Simulation summary

Compound; Case; Theory; Remark; Si(3p) character of the attached electron's orbital in the anion's rearranged structure [%]; C(2p) character of the attached electron's orbital in the anion's rearranged structure [%]; F(2p) character of the attached electron's orbital in the anion's rearranged structure [%]; rms radius of the added electron's orbital after rearrangement of the anion [angstrom]
gaseous SiCpF; name: (cyclopentadienyl)fluorosilicon; ωB97M-V//ωB97X-D3(BJ); the ion is at best metastable; 87; 5; 4; 2.1